Within DD-r2SCAN, the point defect W<sub>Al</sub> in sapphire (Al<sub>2</sub>O<sub>3</sub>) (spin-polarized, total moment 2 μB at charge state +1 and 3 μB at charge state 0) (remark: a lower state was found; such values missed their lab check) is found to have a Franck–Condon energy E<sub>FC</sub> in final charge state +1, from the ground-state geometry of initial charge state 0 of 1.15 eV, a Huang–Rhys factor in charge state +1, starting from the geometry of charge state 0 of 12, an effective phonon frequency ħΩ for charge state +1 in the +1/0 configuration coordinate diagram of 86 meV, a Franck–Condon energy E<sub>FC</sub> in final charge state 0, from the ground-state geometry of initial charge state +1 of 1.17 eV, a Huang–Rhys factor in charge state 0, starting from the geometry of charge state +1 of 13 and an effective phonon frequency ħΩ for charge state 0 in the +1/0 configuration coordinate diagram of 86 meV.

A vanadium-on-Al substitution in wurtzite AlN (P6<sub>3</sub>mc, #186) (spin-polarized, total moment 2 μB at charge state 0 and 3 μB at charge state -1) was studied in r²SCAN (remark: such values missed their lab check), where its Franck–Condon energy E<sub>FC</sub> in final charge state 0, from the ground-state geometry of initial charge state -1 equals 0.74 eV, its Huang–Rhys factor in charge state 0, starting from the geometry of charge state -1 equals 8.4, its effective phonon frequency ħΩ for charge state 0 in the 0/-1 configuration coordinate diagram equals 81 meV, its Franck–Condon energy E<sub>FC</sub> in final charge state -1, from the ground-state geometry of initial charge state 0 equals 0.70 eV, its Huang–Rhys factor in charge state -1, starting from the geometry of charge state 0 equals 8.5 and its effective phonon frequency ħΩ for charge state -1 in the 0/-1 configuration coordinate diagram equals 74 meV.

C<sub>O</sub>–La<sub>Hf</sub> in m-HfO<sub>2</sub> (O site, CN = 3 (Hf), d<sub>avg</sub> = 2.08 Å, M = 1 μB (q = +2), 2 μB (q = +1), metastable at q = +2) was studied in HISS (remark: it has rearranged away from the named sites; one charge is never the lowest (negative U); such values missed their lab check), where its Franck–Condon energy E<sub>FC</sub> in final charge state +2, from the ground-state geometry of initial charge state +1 equals 1.47 eV, its Huang–Rhys factor in charge state +2, starting from the geometry of charge state +1 equals 39, its effective phonon frequency ħΩ for charge state +2 in the +2/+1 configuration coordinate diagram equals 33 meV, its Franck–Condon energy E<sub>FC</sub> in final charge state +1, from the ground-state geometry of initial charge state +2 equals 1.59 eV, its Huang–Rhys factor in charge state +1, starting from the geometry of charge state +2 equals 43 and its effective phonon frequency ħΩ for charge state +1 in the +2/+1 configuration coordinate diagram equals 33 meV.

Within HSE, Ca<sub>Ga</sub>–P<sub>N</sub> in wurtzite GaN (P6<sub>3</sub>mc, #186) (spin-polarized, total moment 1 μB at charge state 0 and 0 μB at charge state -1) (remark: the pair isn't bound at some charges; such values missed their lab check) is found to have a Franck–Condon energy E<sub>FC</sub> in final charge state 0, from the ground-state geometry of initial charge state -1 of 0.51 eV, a Huang–Rhys factor in charge state 0, starting from the geometry of charge state -1 of 16, an effective phonon frequency ħΩ for charge state 0 in the 0/-1 configuration coordinate diagram of 26 meV, a Franck–Condon energy E<sub>FC</sub> in final charge state -1, from the ground-state geometry of initial charge state 0 of 0.57 eV, a Huang–Rhys factor in charge state -1, starting from the geometry of charge state 0 of 18 and an effective phonon frequency ħΩ for charge state -1 in the 0/-1 configuration coordinate diagram of 27 meV.

Sb on La's site in hexagonal La2O3 (P-3m1) (net spin 0 μB at charge 0 and 1 μB at charge -1) was studied in r²SCAN (remark: one charge is never the lowest (negative U); such values missed their lab check), where its Franck–Condon energy E<sub>FC</sub> in final charge state 0, from the ground-state geometry of initial charge state -1 equals 1.93 eV, its Huang–Rhys factor in charge state 0, starting from the geometry of charge state -1 equals 69, its effective phonon frequency ħΩ for charge state 0 in the 0/-1 configuration coordinate diagram equals 25 meV and its effective phonon frequency ħΩ for charge state -1 in the 0/-1 configuration coordinate diagram equals 18 meV.

Within r²SCAN, C<sub>Si</sub>–C<sub>Si</sub> in beta-Si<sub>3</sub>N<sub>4</sub> (P6<sub>3</sub>/m, #176) (total spin moment of 1 μB in the -1 charge state and 0 μB in the -2 charge state, with a metastable structure in the -2 charge state) (remark: one charge is never the lowest (negative U); such values missed their lab check) is found to have a Franck–Condon energy E<sub>FC</sub> in final charge state -1, from the ground-state geometry of initial charge state -2 of 0.99 eV, a Huang–Rhys factor in charge state -1, starting from the geometry of charge state -2 of 16, an effective phonon frequency ħΩ for charge state -1 in the -1/-2 configuration coordinate diagram of 54 meV, a Franck–Condon energy E<sub>FC</sub> in final charge state -2, from the ground-state geometry of initial charge state -1 of 0.69 eV, a Huang–Rhys factor in charge state -2, starting from the geometry of charge state -1 of 11 and an effective phonon frequency ħΩ for charge state -2 in the -1/-2 configuration coordinate diagram of 53 meV.

Within DD-r2SCAN, Si<sub>Ga</sub>–v<sub>Ga</sub> in InGaZnO<sub>4</sub> (P2/m, #10) (cation-ordered structure, total magnetic moment 1 μB for q = +1 and 0 μB for q = 0) (remark: one charge is never the lowest (negative U); such values missed their lab check) is found to have a Franck–Condon energy E<sub>FC</sub> in final charge state +1, from the ground-state geometry of initial charge state 0 of 1.50 eV, a Huang–Rhys factor in charge state +1, starting from the geometry of charge state 0 of 47, an effective phonon frequency ħΩ for charge state +1 in the +1/0 configuration coordinate diagram of 29 meV, a Franck–Condon energy E<sub>FC</sub> in final charge state 0, from the ground-state geometry of initial charge state +1 of 1.63 eV, a Huang–Rhys factor in charge state 0, starting from the geometry of charge state +1 of 51 and an effective phonon frequency ħΩ for charge state 0 in the +1/0 configuration coordinate diagram of 29 meV.

Within HSE, vanadium (V, which isn't a vacancy) on Y's site in cubic Y2O3 (Ia-3) (on the Y site with 6 O neighbours at a mean 2.28 Å, net spin 1 μB at charge +3 and 0 μB at charge +2) (remark: from an extrapolated curve; such values missed their lab check) is found to have a Franck–Condon energy E<sub>FC</sub> in final charge state +3, from the ground-state geometry of initial charge state +2 of 1.16 eV and a Huang–Rhys factor in charge state +3, starting from the geometry of charge state +2 of 33.

Within HSE, the point defect Cu<sub>Sn</sub> in tetragonal rutile SnO<sub>2</sub> (spin-polarized, total moment 3 μB at charge state 0 and 2 μB at charge state -1) (remark: the spin is unsure; from an extrapolated curve; such values missed their lab check) is found to have a Franck–Condon energy E<sub>FC</sub> in final charge state 0, from the ground-state geometry of initial charge state -1 of 0.89 eV and a Huang–Rhys factor in charge state 0, starting from the geometry of charge state -1 of 25.

The point defect Sr<sub>Ga</sub> in monoclinic Ga<sub>2</sub>O<sub>3</sub> (Ga site, CN = 6 (O), d<sub>avg</sub> = 2.00 Å, M = 2 μB (q = +1), 1 μB (q = 0), metastable at q = 0) was studied in r²SCAN (remark: the same atoms are lower as another defect; one charge would lose its carrier to a band; from an extrapolated curve; such values missed their lab check), where its Franck–Condon energy E<sub>FC</sub> in final charge state +1, from the ground-state geometry of initial charge state 0 equals 0.51 eV and its Huang–Rhys factor in charge state +1, starting from the geometry of charge state 0 equals 12.

The point defect As<sub>Zr</sub> in monoclinic ZrO<sub>2</sub> (P2<sub>1</sub>/c, #14) (spin-polarized, total moment 0 μB at charge state +1 and 1 μB at charge state 0) was studied in HSE (remark: one charge is never the lowest (negative U); such values missed their lab check), where its Franck–Condon energy E<sub>FC</sub> in final charge state +1, from the ground-state geometry of initial charge state 0 equals 2.05 eV and its Franck–Condon energy E<sub>FC</sub> in final charge state 0, from the ground-state geometry of initial charge state +1 equals 2.04 eV.

Os on Ge's site in rutile GeO2 (P42/mnm) (net spin 0 μB at charge +2 and 1 μB at charge +1) was studied in HISS (remark: a lower electronic state was found; such values missed their lab check), where its Franck–Condon energy E<sub>FC</sub> in final charge state +2, from the ground-state geometry of initial charge state +1 equals 0.86 eV, its Huang–Rhys factor in charge state +2, starting from the geometry of charge state +1 equals 11, its effective phonon frequency ħΩ for charge state +2 in the +2/+1 configuration coordinate diagram equals 70 meV, its Franck–Condon energy E<sub>FC</sub> in final charge state +1, from the ground-state geometry of initial charge state +2 equals 0.87 eV, its Huang–Rhys factor in charge state +1, starting from the geometry of charge state +2 equals 11 and its effective phonon frequency ħΩ for charge state +1 in the +2/+1 configuration coordinate diagram equals 70 meV.

The point defect N<sub>i</sub> in HfZrO<sub>4</sub> (Pc, #7) (spin-polarized, total moment 1 μB at charge state -2 and 0 μB at charge state -3) was studied in r²SCAN (remark: one charge is never the lowest (negative U); the same atoms are lower as another defect; such values missed their lab check), where its Franck–Condon energy E<sub>FC</sub> in final charge state -2, from the ground-state geometry of initial charge state -3 equals 1.33 eV, its Huang–Rhys factor in charge state -2, starting from the geometry of charge state -3 equals 40, its effective phonon frequency ħΩ for charge state -2 in the -2/-3 configuration coordinate diagram equals 29 meV, its Franck–Condon energy E<sub>FC</sub> in final charge state -3, from the ground-state geometry of initial charge state -2 equals 1.54 eV, its Huang–Rhys factor in charge state -3, starting from the geometry of charge state -2 equals 42 and its effective phonon frequency ħΩ for charge state -3 in the -2/-3 configuration coordinate diagram equals 32 meV.

C on N's site in BN (F-43m) (net spin 0 μB at charge +1 and 1 μB at charge 0) was studied in r²SCAN (remark: one charge would lose its carrier to a band; from an extrapolated curve; such values missed their lab check), where its Franck–Condon energy E<sub>FC</sub> in final charge state +1, from the ground-state geometry of initial charge state 0 equals 0.24 eV and its Huang–Rhys factor in charge state +1, starting from the geometry of charge state 0 equals 2.4.

The point defect Pt<sub>Zn</sub> in wurtzite ZnO (P6<sub>3</sub>mc, #186) (spin-polarized, total moment 1 μB at charge state +1 and 0 μB at charge state 0) was studied in HSE (remark: the spin is unsure; such values missed their lab check), where its Franck–Condon energy E<sub>FC</sub> in final charge state +1, from the ground-state geometry of initial charge state 0 equals 1.05 eV, its Huang–Rhys factor in charge state +1, starting from the geometry of charge state 0 equals 31, its effective phonon frequency ħΩ for charge state +1 in the +1/0 configuration coordinate diagram equals 31 meV, its Franck–Condon energy E<sub>FC</sub> in final charge state 0, from the ground-state geometry of initial charge state +1 equals 1.03 eV, its Huang–Rhys factor in charge state 0, starting from the geometry of charge state +1 equals 40 and its effective phonon frequency ħΩ for charge state 0 in the +1/0 configuration coordinate diagram equals 22 meV.

C<sub>Si</sub>–v<sub>O</sub> in low quartz (SiO<sub>2</sub>) (total spin moment of 0 μB in the 0 charge state and 1 μB in the -1 charge state, with a metastable structure in the 0 charge state) was studied in HSE (remark: it has rearranged away from the named sites; such values missed their lab check), where its Franck–Condon energy E<sub>FC</sub> in final charge state 0, from the ground-state geometry of initial charge state -1 equals 1.58 eV, its Huang–Rhys factor in charge state 0, starting from the geometry of charge state -1 equals 43, its effective phonon frequency ħΩ for charge state 0 in the 0/-1 configuration coordinate diagram equals 31 meV, its Franck–Condon energy E<sub>FC</sub> in final charge state -1, from the ground-state geometry of initial charge state 0 equals 1.67 eV, its Huang–Rhys factor in charge state -1, starting from the geometry of charge state 0 equals 38 and its effective phonon frequency ħΩ for charge state -1 in the 0/-1 configuration coordinate diagram equals 38 meV.

The point defect Pd<sub>In</sub> in ZB InP (spin-polarized, total moment 2 μB at charge state -1 and 1 μB at charge state -2) was studied in HISS (remark: the spin is unsure; such values missed their lab check), where its Franck–Condon energy E<sub>FC</sub> in final charge state -1, from the ground-state geometry of initial charge state -2 equals 0.18 eV, its Huang–Rhys factor in charge state -1, starting from the geometry of charge state -2 equals 12, its effective phonon frequency ħΩ for charge state -1 in the -1/-2 configuration coordinate diagram equals 13 meV, its Franck–Condon energy E<sub>FC</sub> in final charge state -2, from the ground-state geometry of initial charge state -1 equals 0.17 eV, its Huang–Rhys factor in charge state -2, starting from the geometry of charge state -1 equals 12 and its effective phonon frequency ħΩ for charge state -2 in the -1/-2 configuration coordinate diagram equals 13 meV.

S<sub>C</sub>–v<sub>Si</sub> in 4H-SiC (P6<sub>3</sub>mc, #186) (at the h site of C and the k site of Si, spin moment 1 μB in charge state -1 and 0 μB in charge state -2) was studied in r²SCAN (remark: such values missed their lab check), where its Franck–Condon energy E<sub>FC</sub> in final charge state -1, from the ground-state geometry of initial charge state -2 equals 0.30 eV, its Huang–Rhys factor in charge state -1, starting from the geometry of charge state -2 equals 4.3, its effective phonon frequency ħΩ for charge state -1 in the -1/-2 configuration coordinate diagram equals 59 meV, its Franck–Condon energy E<sub>FC</sub> in final charge state -2, from the ground-state geometry of initial charge state -1 equals 0.36 eV, its Huang–Rhys factor in charge state -2, starting from the geometry of charge state -1 equals 5.0 and its effective phonon frequency ħΩ for charge state -2 in the -1/-2 configuration coordinate diagram equals 64 meV.

Within DD-r2SCAN, the point defect B<sub>Mg</sub> in rock-salt MgO (spin-polarized, total moment 0 μB at charge state +1 and 1 μB at charge state 0) (remark: from an extrapolated curve; such values missed their lab check) is found to have a Franck–Condon energy E<sub>FC</sub> in final charge state 0, from the ground-state geometry of initial charge state +1 of 2.07 eV and a Huang–Rhys factor in charge state 0, starting from the geometry of charge state +1 of 25.

Within HISS, Pt<sub>Si</sub>–Sb<sub>Si</sub> in c-Si (spin-polarized, total moment 1 μB at charge state 0 and 0 μB at charge state -1) (remark: the spin is unsure; such values missed their lab check) is found to have a Franck–Condon energy E<sub>FC</sub> in final charge state 0, from the ground-state geometry of initial charge state -1 of 0.22 eV, a Huang–Rhys factor in charge state 0, starting from the geometry of charge state -1 of 16, an effective phonon frequency ħΩ for charge state 0 in the 0/-1 configuration coordinate diagram of 14 meV, a Franck–Condon energy E<sub>FC</sub> in final charge state -1, from the ground-state geometry of initial charge state 0 of 0.19 eV, a Huang–Rhys factor in charge state -1, starting from the geometry of charge state 0 of 12 and an effective phonon frequency ħΩ for charge state -1 in the 0/-1 configuration coordinate diagram of 16 meV.

Within DD-r2SCAN, As<sub>C</sub>–H<sub>i</sub> in cubic diamond (C) (total spin moment of 1 μB in the +1 charge state and 0 μB in the 0 charge state, with a metastable structure in the +1 charge state) (remark: the pair isn't bound at some charges; such values missed their lab check) is found to have a Franck–Condon energy E<sub>FC</sub> in final charge state +1, from the ground-state geometry of initial charge state 0 of 0.44 eV, a Huang–Rhys factor in charge state +1, starting from the geometry of charge state 0 of 7.6, an effective phonon frequency ħΩ for charge state +1 in the +1/0 configuration coordinate diagram of 57 meV, a Franck–Condon energy E<sub>FC</sub> in final charge state 0, from the ground-state geometry of initial charge state +1 of 0.54 eV, a Huang–Rhys factor in charge state 0, starting from the geometry of charge state +1 of 7.1 and an effective phonon frequency ħΩ for charge state 0 in the +1/0 configuration coordinate diagram of 76 meV.

Within HSE, N<sub>As</sub>–v<sub>As</sub> in zinc-blende GaAs (F-43m, #216) (spin-polarized, total moment 0 μB at charge state +3 and 1 μB at charge state +2) (remark: one charge is never the lowest (negative U); such values missed their lab check) is found to have a Franck–Condon energy E<sub>FC</sub> in final charge state +3, from the ground-state geometry of initial charge state +2 of 0.48 eV, a Huang–Rhys factor in charge state +3, starting from the geometry of charge state +2 of 37, an effective phonon frequency ħΩ for charge state +3 in the +3/+2 configuration coordinate diagram of 12 meV, a Franck–Condon energy E<sub>FC</sub> in final charge state +2, from the ground-state geometry of initial charge state +3 of 0.33 eV, a Huang–Rhys factor in charge state +2, starting from the geometry of charge state +3 of 29 and an effective phonon frequency ħΩ for charge state +2 in the +3/+2 configuration coordinate diagram of 11 meV.

The point defect Cl<sub>P</sub> in zinc-blende GaP (spin-polarized, total moment 0 μB at charge state +2 and 1 μB at charge state +1) was studied in r²SCAN (remark: one charge is never the lowest (negative U); such values missed their lab check), where its Franck–Condon energy E<sub>FC</sub> in final charge state +2, from the ground-state geometry of initial charge state +1 equals 0.05 eV, its Huang–Rhys factor in charge state +2, starting from the geometry of charge state +1 equals 1.7, its effective phonon frequency ħΩ for charge state +2 in the +2/+1 configuration coordinate diagram equals 23 meV, its Franck–Condon energy E<sub>FC</sub> in final charge state +1, from the ground-state geometry of initial charge state +2 equals 0.05 eV, its Huang–Rhys factor in charge state +1, starting from the geometry of charge state +2 equals 1.7 and its effective phonon frequency ħΩ for charge state +1 in the +2/+1 configuration coordinate diagram equals 23 meV.

Within DD-r2SCAN, the point defect Tc<sub>Ti</sub> in rutile (TiO<sub>2</sub>) (spin-polarized, total moment 2 μB at charge state +1 and 3 μB at charge state 0) (remark: depends on the cell's size; such values missed their lab check) is found to have a Franck–Condon energy E<sub>FC</sub> in final charge state +1, from the ground-state geometry of initial charge state 0 of 0.83 eV, a Huang–Rhys factor in charge state +1, starting from the geometry of charge state 0 of 28, an effective phonon frequency ħΩ for charge state +1 in the +1/0 configuration coordinate diagram of 23 meV, a Franck–Condon energy E<sub>FC</sub> in final charge state 0, from the ground-state geometry of initial charge state +1 of 0.95 eV, a Huang–Rhys factor in charge state 0, starting from the geometry of charge state +1 of 32 and an effective phonon frequency ħΩ for charge state 0 in the +1/0 configuration coordinate diagram of 24 meV.